First-principles data

formula & symmetry & functional & remark & result \\
\hline
Ho$_{6}$WO$_{12}$ & #148 & HSE06 & 4f levels left out & calculated band gap 4.44 eV \\
Au$_{8}$AlSn$_{2}$ & #12 & r2SCAN & - & D(E$_{F}$) with spin-orbit interaction 0.36 per eV per atom \\
Fr$_{2}$LiAsO$_{4}$ & #36 & HSE06 & - & calculated band gap 5.21 eV \\
BaAsSe2F & P-1 & r2SCAN+rVV10 & - & mean atomic volume 26.0 A^3/atom \\
Zr$_{3}$Rh$_{2}$PdZnIn$_{2}$ & #38 & r2SCAN & - & average net Bader charge per Zr atom 1.59 e; average net Bader charge per Rh atom -1.64 e; average net Bader charge per Pd atom -1.12 e; average net Bader charge per Zn atom -0.18 e; average net Bader charge per In atom -0.10 e \\
K$_{2}$MgB$_{4}$N$_{4}$H$_{20}$ & #88 & r2SCAN & - & number of 1s electrons per hydrogen atom in filled states 0.8; occupied H 1s band center relative to the valence band maximum -3.15 eV \\
TaFeAl & #74 & r2SCAN & - & E$_{f}$ -0.31 eV per atom \\
C$_{12}$H$_{8}$Cl$_{2}$CoN$_{4}$S$_{2}$ & #2 & r2SCAN+rVV10 & - & Pugh's ductility index (B/G) 2.41; longitudinal sound velocity 3.48 km s⁻¹; shear wave velocity 1.80 km s⁻¹; Debye velocity 2.02 km s⁻¹; Debye temperature T$_{D}$ 259 K; κ$_{L}$,min 0.73 W/(m·K) \\
BaSc$_{2}$F$_{8}$ & #5 & r2SCAN & - & energy separation between the two highest valence bands 0.14 eV \\
NbV$_{2}$Pd$_{6}$ & #12 & r2SCAN & - & N(E$_{F}$) 0.40 per eV per atom \\
BaNiIrAs$_{2}$ & #119 & r2SCAN & - & Bader volume averaged over Ba sites 26.1 Å^3; Bader volume averaged over Ni sites 12.8 Å^3; Bader volume averaged over Ir sites 21.2 Å^3; Bader volume averaged over As sites 22.0 Å^3 \\
HfRh$_{6}$Ge$_{3}$P & #187 & r2SCAN & - & average net Bader charge per Hf atom 1.84 e; average net Bader charge per Rh atom -0.41 e; average net Bader charge per Ge atom 0.23 e; average net Bader charge per P atom -0.07 e \\
C13H13N3O2 & P21 & r2SCAN+rVV10 & - & energy separation between the two highest valence bands 0.00 eV \\
Rb$_{3}$Tl$_{3}$HgF$_{8}$ & #166 & r2SCAN & - & average net Bader charge per Rb atom 0.89 e; average net Bader charge per Tl atom 0.84 e; average net Bader charge per Hg atom 1.26 e; average net Bader charge per F atom -0.81 e \\
KNa$_{3}$H$_{4}$ & #139 & r2SCAN & - & mean atomic volume 16.2 A^3/atom \\
Ba$_{2}$YV$_{2}$F$_{11}$ & #145 & r2SCAN+U & - & effective mass of electrons 0.73 m₀ \\
RbLiSb$_{2}$Se$_{4}$ & #63 & r2SCAN+rVV10 & - & E$_{hull}$ 38 meV atom⁻¹; cohesive energy 3.09 eV per atom; mass per unit volume 5.03 g cm⁻³; spin-orbit-corrected formation energy per atom -0.725 eV per atom \\
C$_{4}$H$_{6}$O$_{6}$Zn & #14 & r2SCAN+SOC & - & magnitude of the valence-band spin splitting 0.00 meV; spin-splitting parameter α of the valence band 0.00 eV Å; spin splitting of the conduction band 0.00 meV; SOC-induced spin-splitting parameter α (conduction band) 0.00 eV Å \\
Y2HfS5 & Pnma & r2SCAN & - & effective electron mass in the b direction 0.51 m₀; electron m* (∥ c) 0.84 m₀; electron effective mass along the a axis 1.1 m₀ \\
ScFeC & C2/m & r2SCAN & - & Bader volume averaged over Sc sites 10.0 Å^3; Bader volume averaged over Fe sites 12.6 Å^3; Bader volume averaged over C sites 12.3 Å^3 \\
dysprosium manganite (DyMnO$_{3}$) & #185 & r2SCAN+U & - & number of 5d electrons per dysprosium atom in filled states 1.2; occupied Dy 5d band center relative to the valence band maximum -3.26 eV; number of 3d electrons per manganese atom in filled states 4.9; occupied Mn 3d band center relative to the valence band maximum -3.14 eV; number of 2p electrons per oxygen atom in filled states 5.0; occupied O 2p band center relative to the valence band maximum -2.67 eV \\
MnRhPtZn & #216 & r2SCAN & - & mean atomic volume 14.0 A^3/atom \\
Tl$_{3}$B$_{3}$Se$_{10}$ & #2 & r2SCAN & - & electron effective mass along a direction 14° from [1$\bar{1}$1] 0.59 m₀; electron m* at 10° relative to the a axis 1.2 m₀; electron effective mass along a direction 25° from [011] 2.3 m₀ \\
CaAl4S7 & Pmn21 & HSE06 & - & calculated minimum direct band gap 4.49 eV; calculated band-gap energy (incl. SOC) 4.35 eV \\